Task: estimate the DFT (PBEsol) result for the (010) surface of AgGaSeTe (Cc) (4.3 Å film).
Answer: electron affinity χ 3.76 eV

Q: What does PBE+D3(BJ) give for the point defect Bi_Sn (site 3 of 3) in HfS8Sn3 (Cm) (1 in 6) (remark: doubtful: it relaxed to a cell whose proportions differ from the given one's by over 8%)?
A: The total magnetic moment per cell is 0.699 μ_B and the maximum site-projected spin moment is 0.065 μ_B.

Task: estimate the DFT (PBEsol) result for the (11-20) surface of Ge3Si3C2 (P3m1) (5.0 Å film).
Answer: ⟨dNN⟩ 2.045 Å, z_max − z_min of the slab's atomic positions 4.639 Å and minimum interatomic distance 1.862 Å

Task: estimate the PET-MAD-S 1.6 (machine-learned potential) result for O2SW (P4/mmm).
Answer: cell volume per atom 16.9 A^3/atom

Q: What does SevenNet-l3i5 (machine-learned potential) give for the AsGa2InP2 (0 1 0) surface (Cm) (4.0 Å film)?
A: The E_surf is 0.50 J/m2.

Q: What does SCAN give for P substituting for Te in CuBiOTe (P4/nmm) (1 in 8) (remark: doubtful: it includes the strain energy of another functional's geometry)?
A: The ΔE_sub is 0.47 eV.

Task: estimate the SevenNet-0 (machine-learned potential) result for AgCu5I6 (Pm).
Answer: arithmetic mean of the Voigt and Reuss shear moduli 10.64 GPa and polycrystalline Young's modulus (Hill) 29.20 GPa

Task: estimate the HSE06@PBE result for a nanosheet of ordered GaTe0.5Se0.5 (R3m) (3 layers) (remark: doubtful).
Answer: electron affinity χ 3.64 eV